Computed values

Calculations on Pd4VMo7N6 [P-6m2] with DFT (r2SCAN) yield a mass per unit volume of 9.79 g cm⁻³, an E$_{hull}$ (compound itself excluded from the hull) of 49 meV atom⁻¹, a cohesive energy of 5.38 eV atom⁻¹ and a total density of states (TDOS) at E$_F$ of 0.62 per eV per atom.
With DFT (r2SCAN), we obtain for rhombohedral Ti$_2$Mo$_2$Tc$_2$Al [No. 166] a mass per unit volume of 8.07 g cm⁻³, an E$_{hull}$ (compound itself excluded from the hull) of 78 meV atom⁻¹, a cohesive energy of 5.62 eV atom⁻¹ and a total density of states (TDOS) at E$_F$ of 0.80 per eV per atom.
Calculations on rhombohedral TlAl$_3$(BO$_3$)$_4$ [No. 155] with r2SCAN+rVV10 yield a mass per unit volume of 4.86 g cm⁻³, an E$_{hull}$ (compound itself excluded from the hull) of -6 meV atom⁻¹ and a cohesive energy of 6.36 eV atom⁻¹.
Calculations on trigonal CsScTe$_2$ [No. 164] with r2SCAN+rVV10 yield a mass per unit volume of 5.04 g cm⁻³ and a cohesive energy of 3.97 eV atom⁻¹.
With r2SCAN+rVV10, we obtain for NbNaTe2 [No. 194] a mass per unit volume of 6.15 g cm⁻³, an E$_{hull}$ (compound itself excluded from the hull) of 4 meV atom⁻¹ and a cohesive energy of 3.99 eV atom⁻¹.
Calculations on A15 Mo3Pt [Pm-3n] with DFT (r2SCAN) yield a mass per unit volume of 12.95 g cm⁻³, an E$_{hull}$ (compound itself excluded from the hull) of 67 meV atom⁻¹, a cohesive energy of 5.73 eV atom⁻¹ and a total density of states (TDOS) at E$_F$ of 0.94 per eV per atom.
With DFT (r2SCAN), we obtain for VMo7Ge4Si12 [P4/mmm] a mass per unit volume of 6.82 g cm⁻³, an E$_{hull}$ (compound itself excluded from the hull) of 31 meV atom⁻¹, a cohesive energy of 5.19 eV atom⁻¹ and a total density of states (TDOS) at E$_F$ of 0.13 per eV per atom.
With DFT (r2SCAN), we obtain for monoclinic ordered Hf$_{0.5}$Zr$_{0.5}$O$_2$ [No. 12] a mass per unit volume of 6.51 g cm⁻³, an E$_{hull}$ (compound itself excluded from the hull) of 41 meV atom⁻¹ and a cohesive energy of 7.63 eV atom⁻¹.
Calculations on tetragonal CsThRu$_4$Si$_2$P$_2$ [No. 123] with r2SCAN+rVV10 yield a mass per unit volume of 7.35 g cm⁻³, a cohesive energy of 5.93 eV atom⁻¹ and a total density of states (TDOS) at E$_F$ of 0.296 per eV per atom.
With DFT (r2SCAN), we obtain for tetragonal Sr$_2$YCu$_3$O$_6$ [No. 123] a mass per unit volume of 5.55 g cm⁻³, an E$_{hull}$ (compound itself excluded from the hull) of 31 meV atom⁻¹ and a cohesive energy of 5.17 eV atom⁻¹.
With r2SCAN+rVV10, we obtain for monoclinic SiOS [No. 5] a mass per unit volume of 2.09 g cm⁻³, an E$_{hull}$ (compound itself excluded from the hull) of 78 meV atom⁻¹ and a cohesive energy of 5.41 eV atom⁻¹.
With DFT (r2SCAN), we obtain for hexagonal Ta$_2$NbSnC$_2$ [No. 194] a mass per unit volume of 11.71 g cm⁻³, a cohesive energy of 7.23 eV atom⁻¹ and a total density of states (TDOS) at E$_F$ of 0.412 per eV per atom.